Simulation summary

hybrid DFT (HSE06) gives Hf on Zr's site next to Si on Zr's site in monoclinic ZrO2 (P21/c) (charge -1, spin 1/2, about C1 symmetry, nucleus: Zr with 7 O at 2.03 to 2.31 Å, 2.93 Å from the atom with the most spin) (remark: the isotropic part is numerically unsure by about 3 MHz; the isotropic part lacks core polarization) a zirconium-91 principal hyperfine coupling (smallest in magnitude) of -4.48 MHz, an A(⁹¹Zr) principal value (middle in magnitude) of -4.94 MHz and a ⁹¹Zr principal hyperfine coupling constant of largest magnitude of -6.60 MHz.